r²SCAN run on BaPtGeSi2 (I4mm, #107) finished: Ba 5d projected DOS at the Fermi level (states/eV per Ba atom) = 0.19, Pt 5d projected DOS at the Fermi level (states/eV per Pt atom) = 0.21, Ge 4s projected DOS at the Fermi level (states/eV per Ge atom) = 0.019, Ge 4p projected DOS at the Fermi level (states/eV per Ge atom) = 0.33, Si 3p projected DOS at the Fermi level (states/eV per Si atom) = 0.30
r²SCAN+rVV10 run on Rb2AgBaCl5 (Cmc21, #36) finished: Ag–Cl nearest-neighbor distance = 2.53 angstrom, Ba–Cl nearest-neighbor distance = 3.03 angstrom, Rb–Cl nearest-neighbor distance = 3.24 angstrom
r²SCAN run on Hf2Zr (Cmcm, #63) finished: real part ε_1 of the complex permittivity for 633 nm light = 1.7, imaginary part of the dielectric function at 633 nm = 29
r²SCAN+rVV10 run on Ta6TeSe2 (C2/m, #12) finished: density of electronic states at ε_F = 0.67 per eV per atom